Calculated properties

Tl3AsS3 in R3m, Sn_As center, under +1.6% of biaxial strain in the (0001) plane, 1 in 4
functional: PBE0@PBE
calculated electronic gap between occupied and empty levels: 0.951 eV
total spin magnetic moment of the cell: 0.980 μB
maximum spin magnetic moment on a single atom: 0.139 μB

Ga6NP5 in P3m1, Vac_Ga^× center (site 6 of 6), 48-atom cell
functional: r2SCAN+rVV10
calculated electronic gap between occupied and empty levels: 0.000 eV

NbTe4 in C2/c, Ba substituting for Nb, 1 in 6
functional: HSE06
calculated electronic gap between occupied and empty levels: 0.000 eV

La2MoO6 in I41/acd, Pt_Mo center, 1 in 4
functional: HSE06
calculated electronic gap between occupied and empty levels: 1.544 eV
total spin magnetic moment of the cell: 2 μB
maximum spin magnetic moment on a single atom: 0.615 μB

Sr2MnZnO2S2 in Cm, Vac_Zn^× center, 32-atom cell
functional: PBE0-1/3
calculated electronic gap between occupied and empty levels: 1.649 eV
total spin magnetic moment of the cell: 0.000 μB
maximum spin magnetic moment on a single atom: 4.417 μB

Rb2MnF5 in P4/mmm, Ni_Mn center, 1 in 4
functional: HSE06
calculated electronic gap between occupied and empty levels: 0.300 eV
total spin magnetic moment of the cell: 3 μB
maximum spin magnetic moment on a single atom: 3.758 μB

ordered AlAs0.5Sb0.5 in Pm, Al_i^× center, 24-atom cell
functional: HSE06
calculated electronic gap between occupied and empty levels: 0.000 eV

PtPdTe2Se2 in P21/c, Bi_Te center, 1 in 8
functional: r2SCAN
calculated electronic gap between occupied and empty levels: 0.000 eV

chalcopyrite CuInSe2 in I-42d, Fe substituting for Cu, 25% Fe
functional: PBEsol
calculated electronic gap between occupied and empty levels: 0.000 eV

In3GaAl4Sb8 in Pm, Vac_Sb^× center (site 3 of 8), 32-atom cell
functional: PBEsol
calculated electronic gap between occupied and empty levels: 0.000 eV

InGaPAs in Pm
functional: LDA
calculated electronic gap between occupied and empty levels: 0.046 eV

In7GaAsSb7 in Cm, neutral Sb vacancy (site 6 of 7), 48-atom cell
functional: r2SCAN
calculated electronic gap between occupied and empty levels: 0.000 eV